Calculated properties

* C14 CeOs2 (space group P63/mmc), (10-10) surface, 13.8 Å film: DFT-PBEsol near-Fermi-level density of states (DOS, window half-width ≈ 0.2 eV) 1.844 states/eV per atom
* WVNbTa, (110) film, ca. 11 Å thick, outermost niobium exchanged for hafnium: SCAN+rVV10 near-Fermi-level density of states (DOS, window half-width ≈ 0.2 eV) 1.259 states/eV per atom
* Hf6Sn2Ge (space group P-62m), (10-10) surface, 6.5 Å film: DFT-HSE06 near-Fermi-level density of states (DOS, window half-width ≈ 0.2 eV) 0.817 states/eV per atom
* Ti6N2O (space group P-31m), (10-10) surface, 8.9 Å film: DFT-PBEsol near-Fermi-level density of states (DOS, window half-width ≈ 0.2 eV) 0.804 states/eV per atom
* Sn2AuLa5 (space group Pbam, No. 55), (0 1 0) surface plane, 12.8 Å thick layer: DFT-HSE06 near-Fermi-level density of states (DOS, window half-width ≈ 0.2 eV) 0.450 states/eV per atom
* Ga2Zn3Ag3 (space group C2/m, No. 12): r2SCAN+SOC near-Fermi-level density of states (DOS, window half-width ≈ 0.2 eV) 0.263 states/eV per atom
* LaGeI (space group P-3m1), sheet, 1 layer: HSEsol+SOC (remark: doubtful) near-Fermi-level density of states (DOS, window half-width ≈ 0.2 eV) 0.260 states/eV per atom
* Nb5Ta2 (space group R-3m, No. 166), (0001) surface plane, 6.6 Å thick layer: vdW-DF3-opt2 near-Fermi-level density of states (DOS, window half-width ≈ 0.2 eV) 1.094 states/eV per atom
* Sn2Co2Ca (space group I4/mmm, No. 139), (1 0 0) surface plane, 4.2 Å thick layer: DFT-PBEsol near-Fermi-level density of states (DOS, window half-width ≈ 0.2 eV) 1.135 states/eV per atom, spin polarisation near the Fermi level -49.38 %, maximum spin magnetic moment on a single atom 0.990 Bohr magnetons
* NiPt4Co4 (space group I4/mmm, No. 139), (1 1 0) surface plane, 11.2 Å thick layer: DFT-r2SCAN near-Fermi-level density of states (DOS, window half-width ≈ 0.2 eV) 0.850 states/eV per atom, spin polarisation near the Fermi level -65.62 %, maximum spin magnetic moment on a single atom 2.167 Bohr magnetons
* Cr6ZrGe6 (space group P6/mmm, No. 191), (10-11) surface plane, 11.5 Å thick layer: r2SCAN+rVV10 near-Fermi-level density of states (DOS, window half-width ≈ 0.2 eV) 0.738 states/eV per atom
* Ga3Ti2 (space group P4/m, No. 83), (1 1 0) surface plane, 17.6 Å thick layer: DFT (LDA) near-Fermi-level density of states (DOS, window half-width ≈ 0.2 eV) 0.702 states/eV per atom
* ScZrSnC (space group P-6m2), (11-20) surface, 6.7 Å film: DFT-PBEsol near-Fermi-level density of states (DOS, window half-width ≈ 0.2 eV) 0.651 states/eV per atom
* AlGa2Ni2, (11-20) film, roughly 8 angstroms thick, using the ordered phase's crystallographic axes, outermost aluminum atoms replaced by indium: HISS near-Fermi-level density of states (DOS, window half-width ≈ 0.2 eV) 0.310 states/eV per atom
* SnAuAg (space group F-43m, No. 216): rVV10 near-Fermi-level density of states (DOS, window half-width ≈ 0.2 eV) 0.378 states/eV per atom, Fermi-surface average of vF 10.77 10⁵ m/s
* Zr3Au (space group P4/mmm), (110) surface, 4.5 Å film: DFT-PBEsol near-Fermi-level density of states (DOS, window half-width ≈ 0.2 eV) 1.420 states/eV per atom
* Zn2Ni3W (space group P4/mmm, No. 123), (1 1 0) surface plane, 3.8 Å thick layer: DFT-HSE06 near-Fermi-level density of states (DOS, window half-width ≈ 0.2 eV) 0.324 states/eV per atom
* Ga3PdRh2Sc3 (space group P-62m, No. 189): DFT-PBEsol (remark: doubtful) near-Fermi-level density of states (DOS, window half-width ≈ 0.2 eV) 0.635 states/eV per atom
* Nb8TaTi2 (space group C2/m, No. 12), (0 0 1) surface plane, 12.3 Å thick layer: DFT-PBEsol near-Fermi-level density of states (DOS, window half-width ≈ 0.2 eV) 1.483 states/eV per atom
* SrAuBi2 (space group P4/nmm), (100) surface, 9.5 Å film: vdW-DF3-opt1 near-Fermi-level density of states (DOS, window half-width ≈ 0.2 eV) 0.472 states/eV per atom
* ZnPt2ScLa (space group I-4m2, No. 119), (1 0 0) surface plane, 8.1 Å thick layer: HSEsol near-Fermi-level density of states (DOS, window half-width ≈ 0.2 eV) 0.530 states/eV per atom
* Zr3VIn2C2 (space group P3m1), (11-20) surface, 8.1 Å film: DFT-HSE06 near-Fermi-level density of states (DOS, window half-width ≈ 0.2 eV) 0.409 states/eV per atom
* Cu2Pt3Mo (space group P4/mmm, No. 123): DFT-HSE06 near-Fermi-level density of states (DOS, window half-width ≈ 0.2 eV) 0.441 states/eV per atom
* PdRh, (0001) film, thickness ≈ 9 Å, indexed as {0001} in the underlying hexagonal cell, Ni substituted for the outermost Pd: DFT-PBEsol near-Fermi-level density of states (DOS, window half-width ≈ 0.2 eV) 2.156 states/eV per atom, spin polarisation near the Fermi level -27.56 %, maximum spin magnetic moment on a single atom 0.677 Bohr magnetons